{"compound": "ordered AlSe₀.₇₅S₀.₂₅", "space_group": "P3m1, No. 156", "method": "r2SCAN+D3(BJ)-ATM", "calculated largest spacing between adjacent energy levels near the Fermi level [eV]": 1.631, "calculated energy gap between occupied and unoccupied states [eV]": 1.631}
{"compound": "AlN₄Sc₂Y", "space_group": "P2/m, No. 10", "system": "V_{N}⁰ (next to 1 Al, 3 Sc and 2 Y), 32 atoms/cell", "method": "LDA", "calculated largest spacing between adjacent energy levels near the Fermi level [eV]": 0.367, "calculated energy gap between occupied and unoccupied states [eV]": 0.000}
{"compound": "ordered Sn₀.₂Si₀.₈C", "space_group": "P3m1, No. 156", "system": "P_{C} (site 3 of 5), 1 out of 15", "method": "PBE+D3", "calculated largest spacing between adjacent energy levels near the Fermi level [eV]": 0.648, "calculated energy gap between occupied and unoccupied states [eV]": 0.000}
{"compound": "InGaS2", "space_group": "R3m", "method": "r2SCAN", "calculated largest spacing between adjacent energy levels near the Fermi level [eV]": 1.358, "calculated energy gap between occupied and unoccupied states [eV]": 1.358}
{"compound": "HfO2", "space_group": "Pbca", "method": "HSE06", "calculated largest spacing between adjacent energy levels near the Fermi level [eV]": 5.592, "calculated energy gap between occupied and unoccupied states [eV]": 5.592, "experimental value": "HfO2 (monoclinic, P21/c): band gap = 5.8 eV"}
{"compound": "AlO₃Y", "space_group": "R32, No. 155", "system": "Ge_{Al}, 1 out of 8", "method": "PBE", "calculated largest spacing between adjacent energy levels near the Fermi level [eV]": 1.913, "calculated energy gap between occupied and unoccupied states [eV]": 0.245}
{"compound": "dolomite-type C₂CdMgO₆", "space_group": "R3̄, No. 148", "system": "Ca_{Mg}, 1 out of 4", "method": "PBE0@PBE", "calculated largest spacing between adjacent energy levels near the Fermi level [eV]": 6.273, "calculated energy gap between occupied and unoccupied states [eV]": 6.273}
{"compound": "Sn3Ge2SiN8", "space_group": "C2/m", "method": "HSE06@PBE", "calculated largest spacing between adjacent energy levels near the Fermi level [eV]": 2.214, "calculated energy gap between occupied and unoccupied states [eV]": 2.214}
{"compound": "FLi₄N", "space_group": "I4₁/a, No. 88", "system": "V_{F}⁰, 24 atoms/cell", "method": "PBEsol", "calculated largest spacing between adjacent energy levels near the Fermi level [eV]": 0.282, "calculated energy gap between occupied and unoccupied states [eV]": 0.000}
{"compound": "BF₄Rb", "space_group": "Cmcm, No. 63", "method": "PBEsol", "calculated largest spacing between adjacent energy levels near the Fermi level [eV]": 7.588, "calculated energy gap between occupied and unoccupied states [eV]": 7.588}
{"compound": "Ba₂O₆SnTi", "space_group": "Fm3̄m, No. 225", "method": "WC", "calculated largest spacing between adjacent energy levels near the Fermi level [eV]": 2.905, "calculated energy gap between occupied and unoccupied states [eV]": 2.905}
{"compound": "BeCd₃S₆Zn₂", "space_group": "P3m1, No. 156", "method": "PBE0@PBE", "calculated largest spacing between adjacent energy levels near the Fermi level [eV]": 3.163, "calculated energy gap between occupied and unoccupied states [eV]": 3.163}
{"compound": "F₂Sn", "space_group": "P4₁2₁2, No. 92", "method": "PBEsol", "calculated largest spacing between adjacent energy levels near the Fermi level [eV]": 3.164, "calculated energy gap between occupied and unoccupied states [eV]": 3.164}
{"compound": "GeMg₂O₆Si", "space_group": "R3, No. 146", "system": "V_{Ge}⁰, 40 atoms/cell", "method": "PBE", "calculated largest spacing between adjacent energy levels near the Fermi level [eV]": 3.551, "calculated energy gap between occupied and unoccupied states [eV]": 0.000}
{"compound": "ordered In₀.₄Al₀.₆As", "space_group": "Cm, No. 8", "system": "V_{As}⁰ (next to 4 Al), 30 atoms/cell", "method": "HSE03", "calculated largest spacing between adjacent energy levels near the Fermi level [eV]": 0.221, "calculated energy gap between occupied and unoccupied states [eV]": 0.056, "total spin magnetic moment of the cell [μ_B]": 1, "largest atomic spin magnetic moment [μ_B]": 0.106}
{"compound": "Cu₂GaO₄Sc", "space_group": "P3̄m1, No. 164", "system": "Cd_{Ga}, 1 out of 4", "method": "r2SCAN0", "calculated largest spacing between adjacent energy levels near the Fermi level [eV]": 2.588, "calculated energy gap between occupied and unoccupied states [eV]": 0.000, "total spin magnetic moment of the cell [μ_B]": 1, "largest atomic spin magnetic moment [μ_B]": 0.176}